Calculations on Cu at the Si position (Cu_Si) in 3C-SiC [#216] (3C polytype, charge -1, spin 1, about C3v symmetry, nucleus: Si with 4 C at 1.84 to 1.90 Å, 3.13 Å from the atom with the most spin, mean of 3 alike) with DD-PBE0 on HSE06 geometries yield an atomic spin population (Voronoi partitioning) of 0.002 electrons.